According to r2SCAN+rVV10, a 6-atom Pd cluster on monolayer h-BN (lowest heaped or upright form) has a shortest Pd-Pd distance within the cluster of 2.53 Å, a shortest distance to a surface N atom of 2.34 Å, a net Bader charge on the cluster of 0.09 e, a net Hirshfeld spin moment on the cluster of 1.9 μB and an adhesion energy against the free cluster frozen in this shape (positive if bound) of 1.98 eV. According to r2SCAN+rVV10, a 3-atom Pd nanocluster on the CH3-capped Si(111) surface, one CH3 per top Si atom (lowest-energy flat-lying configuration) (remark: may include a change of the surface itself; a lower flat form between the capping groups may have been missed; the flat form may be barely stable, or a saddle) has a shortest Pd-Pd distance within the cluster of 2.68 Å, a shortest distance to a surface H atom of 1.95 Å, a net Bader charge on the cluster of 0.02 e, a net Hirshfeld spin moment on the cluster of 0.0 μB and an adhesion energy against the free cluster frozen in this shape (positive if bound) of 1.06 eV. According to r2SCAN+rVV10, an adsorbed palladium cluster of 6 atoms on single-layer WSe2 (lowest-energy 3D or upright configuration) has a shortest Pd-Pd distance within the cluster of 2.51 Å, a shortest distance to a surface Se atom of 2.38 Å, a net Bader charge on the cluster of -0.04 e, a net Hirshfeld spin moment on the cluster of 1.7 μB and an adhesion energy against the free cluster frozen in this shape (positive if bound) of 3.95 eV. According to r2SCAN+rVV10, Pd_4 cluster on the clean m-HfO2(-111) surface (lowest-energy flat-lying configuration) has a shortest Pd-Pd distance within the cluster of 2.51 Å, a shortest distance to a surface O atom of 2.09 Å, a net Bader charge on the cluster of -0.03 e, a net Hirshfeld spin moment on the cluster of 0.2 μB and an adhesion energy against the free cluster frozen in this shape (positive if bound) of 4.88 eV. According to r2SCAN+rVV10, a 2-atom Pd cluster on monolayer MoS2 (lowest flat-lying form) has a shortest Pd-Pd distance within the cluster of 3.00 Å, a shortest distance to a surface S atom of 2.28 Å, a net Bader charge on the cluster of 0.36 e, a net Hirshfeld spin moment on the cluster of 0.0 μB and an adhesion energy against the free cluster frozen in this shape (positive if bound) of 4.51 eV. At the r2SCAN+rVV10 level, a 3-atom Pd cluster on bare AlN(10-10) (lowest flat-lying form) shows a shortest Pd-Pd distance within the cluster of 2.58 Å, a shortest distance to a surface N atom of 2.13 Å, a net Bader charge on the cluster of -0.67 e, a net Hirshfeld spin moment on the cluster of 1.6 μB and an adhesion energy against the free cluster frozen in this shape (positive if bound) of 6.18 eV. According to RPBE, Pd4/Co(0001) (lowest-energy flat-lying configuration) has a shortest Pd-Pd distance within the cluster of 2.77 Å, a shortest distance to a surface Co atom of 2.52 Å, a net Bader charge on the cluster of -0.78 e, a net Hirshfeld spin moment on the cluster of 1.2 μB and an adhesion energy against the free cluster frozen in this shape (positive if bound) of 7.78 eV. According to r2SCAN+rVV10, a 4-atom Pd cluster on bare GaN(10-10) (lowest heaped or upright form) has a shortest Pd-Pd distance within the cluster of 2.49 Å, a shortest distance to a surface N atom of 2.15 Å, a net Bader charge on the cluster of 0.03 e, a net Hirshfeld spin moment on the cluster of 1.8 μB and an adhesion energy against the free cluster frozen in this shape (positive if bound) of 6.19 eV. According to r2SCAN+rVV10, Pd3 cluster adsorbed on graphene (lowest-energy flat-lying configuration) has a shortest Pd-Pd distance within the cluster of 2.69 Å, a shortest distance to a surface C atom of 2.13 Å, a net Bader charge on the cluster of 0.37 e, a net Hirshfeld spin moment on the cluster of 0.0 μB and an adhesion energy against the free cluster frozen in this shape (positive if bound) of 2.24 eV. At the r2SCAN+rVV10 level, Pd_2/(2×2)-O/Ru(0001) (θ_O = 0.25 ML, O at hcp sites) (lowest-energy flat-lying configuration) (remark: the slab's magnetism may be an artefact) shows a shortest Pd-Pd distance within the cluster of 2.73 Å, a shortest distance to a surface Ru atom of 2.58 Å, a net Bader charge on the cluster of -0.07 e, a net Hirshfeld spin moment on the cluster of 0.0 μB and an adhesion energy against the free cluster frozen in this shape (positive if bound) of 6.15 eV. At the r2SCAN+rVV10 level, Pd6/Cu(111) (lowest-energy flat-lying configuration) shows a shortest Pd-Pd distance within the cluster of 2.68 Å, a shortest distance to a surface Cu atom of 2.43 Å, a net Bader charge on the cluster of -1.02 e, a net Hirshfeld spin moment on the cluster of 0.0 μB and an adhesion energy against the free cluster frozen in this shape (positive if bound) of 14.30 eV. According to r2SCAN+rVV10, Pd5/Ta(110) (lowest-energy flat-lying configuration) has a shortest Pd-Pd distance within the cluster of 2.83 Å, a shortest distance to a surface Ta atom of 2.57 Å, a net Bader charge on the cluster of -3.54 e, a net Hirshfeld spin moment on the cluster of 0.0 μB and an adhesion energy against the free cluster frozen in this shape (positive if bound) of 23.44 eV. At the r2SCAN+rVV10 level, Pd5/Mo(110) (lowest-energy flat-lying configuration) shows a shortest Pd-Pd distance within the cluster of 2.75 Å, a shortest distance to a surface Mo atom of 2.54 Å, a net Bader charge on the cluster of -2.58 e, a net Hirshfeld spin moment on the cluster of 0.0 μB and an adhesion energy against the free cluster frozen in this shape (positive if bound) of 20.27 eV. At the r2SCAN+rVV10 level, a 6-atom Pd cluster on W(110) (lowest heaped or upright form) shows a shortest Pd-Pd distance within the cluster of 2.59 Å, a shortest distance to a surface W atom of 2.50 Å, a net Bader charge on the cluster of -2.47 e, a net Hirshfeld spin moment on the cluster of 0.0 μB and an adhesion energy against the free cluster frozen in this shape (positive if bound) of 18.76 eV. At the r2SCAN+rVV10 level, Pd_6/α-Al2O3(0001) (clean surface) (lowest-energy 3D or upright configuration) shows a shortest Pd-Pd distance within the cluster of 2.52 Å, a shortest distance to a surface O atom of 2.15 Å, a net Bader charge on the cluster of -0.35 e, a net Hirshfeld spin moment on the cluster of 1.8 μB and an adhesion energy against the free cluster frozen in this shape (positive if bound) of 5.32 eV.